Simulation summary

formula; case; method; Wiberg bond index (WBI) of the Ti–O(alcohol) bond to the ligand; Ti–ligand alcohol OH Wiberg bond index; lowest Ti–OH Wiberg bond index; maximum titanium–hydroxide bond order (Wiberg); lowest Ti–H2O bond order (Wiberg); maximum titanium–water bond order (Wiberg)
aqueous species Ti(C4H5O6)(OH)2(H2O)2⁺; "distorted octahedral, singlet, ligand bound by 1 alcohol O and 1 alcohol OH, protonated at carboxyl O ×2 and coordinated alcohol O; ligand, in any protonation state: L-tartrate"; ωB97M-V/SMD//B3LYP-D4 with no outer waters; 0.87; 0.21; 1.06; 1.07; 0.30; 0.34